Simulation summary

anisotropic Eliashberg theory in r²SCAN run on yttrium scandium selenide YSc2Se3 (P-3m1) finished: Tc (anisotropic Eliashberg, r2SCAN) = 9.4 K
anisotropic Eliashberg theory in r²SCAN run on ScRe2 (P63/mmc) finished: Tc (anisotropic Eliashberg, r2SCAN) = 3.8 K [experiment: superconducting temperature 4.2 K (MgZn2 type)]
anisotropic Eliashberg theory in r²SCAN run on zirconium niobium molybdenum carbide Zr3Nb2MoC6 (R3m) finished: Tc (anisotropic Eliashberg, r2SCAN) = 8.2 K
anisotropic Eliashberg theory in r²SCAN run on terbium scandium selenide Tb2ScSe3 (P-3m1) finished: Tc (anisotropic Eliashberg, r2SCAN) = 6.8 K
anisotropic Eliashberg theory in r²SCAN run on SrGaSn (P3m1) finished: Tc (anisotropic Eliashberg, r2SCAN) = 4.6 K
anisotropic Eliashberg theory in r²SCAN run on AgCdCu4Se4Sn2Te4 (P-42m) finished: Tc (anisotropic Eliashberg, r2SCAN) = 0.0 K
anisotropic Eliashberg theory in r²SCAN run on nickel beryllium silicide Ni5Be4Si4 (P-43m) finished: Tc (anisotropic Eliashberg, r2SCAN) = 6.9 K
anisotropic Eliashberg theory in r²SCAN run on magnesium tungsten carbide MgW2C3 (P63/mmc) finished: Tc (anisotropic Eliashberg, r2SCAN) = 15.8 K
anisotropic Eliashberg theory in r²SCAN run on intermetallic RuBe4Al (F-43m) finished: Tc (anisotropic Eliashberg, r2SCAN) = 0.6 K
anisotropic Eliashberg theory in r²SCAN run on scandium molybdenum carbide ScMoC2 (P63/mmc) finished: Tc (anisotropic Eliashberg, r2SCAN) = 51.3 K
anisotropic Eliashberg theory in r²SCAN run on intermetallic AcCd2 (Imma) finished: Tc (anisotropic Eliashberg, r2SCAN) = 2.1 K
anisotropic Eliashberg theory in r²SCAN run on rock-salt NbC (Fm-3m) finished: Tc (anisotropic Eliashberg, r2SCAN) = 16.8 K [experiment: superconducting temperature 11.1 K (B1 (NaCl), maximum reported, may be off-stoichiometric)]
anisotropic Eliashberg theory in r²SCAN run on C15 LaMg2 (Fd-3m) finished: Tc (anisotropic Eliashberg, r2SCAN) = 1.0 K [experiment: superconducting temperature 1.05 K (C15)]
anisotropic Eliashberg theory in r²SCAN run on NaSc3S4 (R-3m) finished: Tc (anisotropic Eliashberg, r2SCAN) = 4.2 K
anisotropic Eliashberg theory in r²SCAN run on Mo3C2 (Pmn21) finished: Tc (anisotropic Eliashberg, r2SCAN) = 7.3 K [experiment: Mo3C2 (complex hexagonal, P63/mmc): superconducting temperature 9 K (transition midpoint, quenched, sensitive to quench severity)]
anisotropic Eliashberg theory in r²SCAN run on scandium selenide ScSe (P63/mmc) finished: Tc (anisotropic Eliashberg, r2SCAN) = 3.0 K